First-principles data

Crystal & System & Theory & Remark & Initial-state Zn 1s binding-energy shift (relative to its element's mean in the defect-free film) [eV] & Initial-state Zn 1s binding-energy shift (relative to the same atom without the defect) [eV] \\
\hline
a-Ga-Zn-O (cation ratio Ga:Zn = 1:2) & Zn atom (bonded to 4 O; 3.35 Å from the defect) at an O vacancy (charge 0; the missing O was bonded to 1 Ga and 3 Zn; nearest metals Zn at 1.5 Å, Ga at 1.7 Å, Zn at 2.2 Å, Zn at 2.2 Å and Zn at 3.3 Å) & r²SCAN & not checked against measurements; a learned potential made the glass; with the core hole its sign may differ & -0.05 & 0.12 \\
a-In-Zn-O (cation ratio In:Zn = 1:3) & Zn atom (bonded to 4 O; 2.41 Å from the defect) at interstitial H (charge +1; as a hydroxyl; nearest metals Zn at 2.3 Å, Zn at 2.4 Å, In at 2.7 Å, Zn at 2.9 Å and Zn at 3.2 Å) & r²SCAN & not checked against measurements; a learned potential made the glass; includes a lasting rearrangement of the glass; without the cell's charged background, about 0.2 eV higher per unit of positive charge; with the core hole its sign may differ & -0.07 & 0.09 \\
amorphous Ga-Zn oxide (Ga:Zn = 1:5) & Zn atom (bonded to 4 O; to 3 O without the defect; 3.82 Å from the defect) at interstitial H (charge -1; as H on metal; nearest metals Zn at 1.6 Å, Zn at 1.8 Å, Zn at 3.0 Å, Zn at 3.0 Å and Zn at 3.2 Å) & r²SCAN & not checked against measurements; a learned potential made the glass; usually not the lowest form at this charge; without the cell's charged background, about 0.2 eV higher per unit of positive charge; with the core hole its sign may differ & 0.26 & -0.84 \\
a-In-Zn-O (cation ratio In:Zn = 1:5) & Zn atom (bonded to 4 O; to 5 O without the defect; 3.11 Å from the defect) at interstitial H (charge +1; as a hydroxyl; nearest metals Zn at 2.4 Å, Zn at 2.4 Å, Zn at 2.6 Å, Zn at 2.6 Å and In at 2.7 Å) & r²SCAN & not checked against measurements; a learned potential made the glass; without the cell's charged background, about 0.2 eV higher per unit of positive charge; with the core hole its sign may differ & 0.01 & 0.03 \\
In-Ga-Zn oxide (amorphous, 1:1:4 metal atomic ratio) & Zn atom (bonded to 4 O; 3.63 Å from the defect) at an O vacancy with one H 2.9 Å away (charge -1; as H on metal; the missing O was bonded to 4 Zn; the metals nearest to the vacant site are Zn at 1.1 Å, Zn at 1.6 Å, Zn at 2.2 Å, Zn at 3.2 Å and Zn at 3.3 Å) & r²SCAN & not checked against measurements; a learned potential made the glass; metals trap two of the electrons, and in HSE06 such forms are almost never as stable as charge +1; includes a lasting rearrangement of the glass; without the cell's charged background, about 0.2 eV higher per unit of positive charge; with the core hole its sign may differ & -0.25 & -0.13 \\
In-Ga-Zn oxide (amorphous, 4:1:1 metal atomic ratio) & Zn atom (bonded to 4 O; 2.31 Å from the defect) at an O vacancy holding two H (charge 0; as two H on metals; the missing O was bonded to 3 In; nearest metals In at 2.1 Å, In at 2.2 Å, In at 2.2 Å, In at 3.0 Å and In at 3.4 Å) & r²SCAN & not checked against measurements; a learned potential made the glass; with the core hole its sign may differ & 0.22 & 0.09 \\
a-Ga-Zn-O (cation ratio Ga:Zn = 2:1) & Zn atom (neighbours O at 1.87, 1.94 and 2.01 Å; H at 1.63 Å; nearest metal Ga at 3.00 Å; 1.63 Å from the defect) at interstitial H (charge -1; as H on metal; nearest metals Zn at 1.6 Å, Zn at 1.7 Å, Zn at 2.8 Å, Ga at 3.0 Å and Zn at 3.1 Å) & r²SCAN & not checked against measurements; a learned potential made the glass; usually not the lowest form at this charge; without the cell's charged background, about 0.2 eV higher per unit of positive charge; with the core hole its sign may differ & 0.12 & 0.08 \\
a-In-Zn-O (cation ratio In:Zn = 1:2) & Zn atom (bonded to 4 O; 2.37 Å from the defect) at interstitial H (charge +1; as a hydroxyl; nearest metals Zn at 2.3 Å, Zn at 2.4 Å, Zn at 2.5 Å, In at 2.6 Å and Zn at 2.7 Å) & r²SCAN & not checked against measurements; a learned potential made the glass; includes a lasting rearrangement of the glass; without the cell's charged background, about 0.2 eV higher per unit of positive charge; with the core hole its sign may differ & 0.14 & -0.13 \\